DFT results

ReMo3O12 in Pm by rVV10 -> mean bond length between the Re site and its 5 nearest neighbours 1.873 Å
MoReO6 in Imma, #74, at 4.5 gigapascals by r2SCAN (remark: doubtful: two programs disagree under PBEsol) -> mean bond length between the Re site and its 5 nearest neighbours 1.847 Å